According to PET-OMAD-S (machine-learned potential), ordered CaCuAs0.5Sb0.5 (Pmmn) has a total-energy difference E − E(ordered P-6m2) of -10.12 meV/atom.

At the r2SCAN-L level, HfNbCS (P-3m1) (remark: doubtful: it includes the strain energy of another functional's geometry) shows a total-energy difference E − E(ordered P-6m2) of 1.759 meV/atom.

According to MS2, LiSr2AgP2 (Amm2) (remark: doubtful: it includes the strain energy of another functional's geometry) has a total-energy difference E − E(ordered P-6m2) of -1.508 meV/atom.

At the DFT-HSE06 level, Na2AgAuTe2 (Pmmn) (remark: doubtful: it includes the strain energy of another functional's geometry) shows a total-energy difference E − E(ordered P-6m2) of 0.753 meV/atom.

According to TPSS, Cr2CN (Ama2) (remark: doubtful: it includes the strain energy of another functional's geometry) has a total-energy difference E − E(ordered P-6m2) of 7.581 meV/atom.

At the AM05 level, La2S2HF (Ama2) (remark: doubtful: it includes the strain energy of another functional's geometry) shows a total-energy difference E − E(ordered P-6m2) of 0.455 meV/atom.

According to LAK, Zr3CN2 (P-3m1) (remark: doubtful: it includes the strain energy of another functional's geometry) has a total-energy difference E − E(ordered P-6m2) of -4.251 meV/atom.